Simulation summary

| Crystal | Case | Method | Partial charge of the reacting Ti atom at the transition state from Bader analysis [e] |
|---|---|---|---|
| bare TiN(100) slab | reaction benzotriazole → C6H5N3* (with its ring open), in-plane cell area 1.16 nm² | r2SCAN+rVV10 | 1.93 |